Calculations on cleavage through a sheet of S on Cu sites in the (111) plane of Cu (space group Fm-3m) (6.03 S per nm² or 1 per 3 primitive cells of the plane, neutral cell, cut between atomic planes 2.06 Å apart) with r2SCAN meta-GGA yield a decohesion energy for complete rigid separation of 1.745 J/m2.